Calculated properties

According to r²SCAN, a tetragonal BeGa2O4(1 2 3) slab (space group I-4) (remark: may be polar) has an E_surf of 1.20 J/m².
At the r²SCAN+rVV10 level, a monoclinic Ge5S18(1 0 0) slab (space group P2) shows an E_surf of 0.39 J/m².
According to r²SCAN+D4, the (01-12) surface of Li4Au2Te3 (space group P-3m1) (remark: perhaps lowered by a distortion) has an E_surf of 0.27 J/m².
According to r²SCAN, a hexagonal PdGaO2(11-20) slab (space group P6_3/mmc) has an E_surf of 1.38 J/m².
According to r²SCAN, a NaCl-type DyBi(1 0 0) slab has an E_surf of 0.56 J/m².
According to r²SCAN, a tetragonal TaGeSi(0 0 1) slab (space group I4mm) has an E_surf of 1.57 J/m².
According to r²SCAN, the (210) surface of HgZnSe2 (space group Pna21) has an E_surf of 0.24 J/m².
According to r²SCAN, the (101) surface of Cs4Tl2Ti2O7 (space group P21/c) has an E_surf of 0.17 J/m².
According to r²SCAN, a monoclinic HfTi2O6(3 1 -1) slab (space group P2_1/c) has an E_surf of 0.78 J/m².
At the r²SCAN+rVV10 level, the (01-12) surface of CsGe7P15 (space group R3m) (remark: may be polar) shows an E_surf of 0.75 J/m².
According to r²SCAN+rVV10, a cubic Ag3Sn2Ge3P6(1 0 0) slab (space group I-43m) (remark: may be polar) has an E_surf of 0.99 J/m².
According to r²SCAN, the (11-3) surface of SiO2 (space group C2) (remark: may be polar) has an E_surf of 2.23 J/m². In the lab, SiO2 (amorphous) shows a mean surface energy of 0.259 J/m² (296 K, heat of solution).
At the r²SCAN level, a cubic Fe2CoRh(3 3 1) slab (space group Fm-3m) shows an E_surf of 2.46 J/m².
At the r²SCAN+rVV10 level, a trigonal Sn3Te2Se(01-11) slab (space group P3m1) shows an E_surf of 0.38 J/m².
At the r²SCAN level, a cubic ScCo4Cd(3 3 1) slab (space group F-43m) shows an E_surf of 1.97 J/m².
According to PBEsol, a tetragonal TiV3O(1 0 2) slab (space group P4/mmm) (remark: perhaps lowered by a distortion) has an E_surf of 2.91 J/m².